At the MACE-MPA-0+D3(BJ) (machine-learned potential) level, the (11-20) surface of HgZnS2 (space group R3m) (7.9 Å film) shows a surface energy of 0.42 J/m2.
At the MACE-MPA-0 (machine-learned potential) level, the (100) surface of Ge2Si4W3 (space group C2/m) (11.8 Å slab) shows a surface energy of 1.89 J/m2.
At the PBEsol level, the (11-20) surface of Al2AsP (space group P3m1) (3.9 Å slab) (remark: doubtful: it includes the strain energy of another functional's geometry) shows a surface energy of 0.72 J/m2.
According to MACE-MPA-0 (machine-learned potential), the (10-10) surface of alpha-NiS (space group P63/mmc) (14.9 Å film) has a surface energy of 0.53 J/m2.